First-principles data

Compound  Space group  Case  Theory  Work function φ [eV]
tetragonal YC2  I4/mmm  (001) surface, 12.3 Å film  HSE  4.08
Ir3Rh3Pt  #148  (10-11) surface, 11.2 Å slab  BEEF-vdW  5.07